First-principles data

Q: What does DFT-LDA give for a (010)-oriented surface of orthorhombic InSn5 intermetallic in Cmmm (14.4 Å film) (remark: doubtful: it includes the strain energy of another functional's geometry)?
A: The surface energy γ is 0.60 J/m^2.

Task: estimate the vdW-DF2 result for a (101)-oriented surface of tetragonal Y3Ru2Ni intermetallic in P4/mmm (9.6 Å film) (remark: doubtful: it includes the strain energy of another functional's geometry).
Answer: surface energy γ 1.78 J/m^2

Q: What does HSE give for a (110)-oriented surface of tetragonal strontium palladium telluride (SrPdTe) in I41md (18.8 Å film)?
A: The surface energy γ is 0.50 J/m^2.

Q: What does PET-OMat-S (machine-learned potential) give for the (11-20) surface of Mo2C in R-3m (7.4 Å film)?
A: The surface energy γ is 2.89 J/m^2.